Computed values

Within PBE+D3(BJ), Al2AsP (R3m) (1 + 1 superlattice) is found to have an elastic Debye temperature of 447.4 K.

CN₂NbTaTi (#6) (superlattice, 1/1 stacking) was studied in PET-OMAD-S (machine-learned potential), where its elastic Debye temperature equals 576.9 K.